DFT results

Compound	Space group	Functional	Reflectance at 450 nm [%]	Reflectance at 550 nm [%]	Reflectance at 633 nm [%]	Reflectance at 650 nm [%]
Pd$_3$VS$_4$	#215	r2SCAN	30	33	32	35
CeRhSi3	I4mm	r2SCAN	50	53	57	58
NbAu$_4$	#139	r2SCAN	49	57	65	67
Sc5Zr4N10	C2/m	r2SCAN	33	30	25	24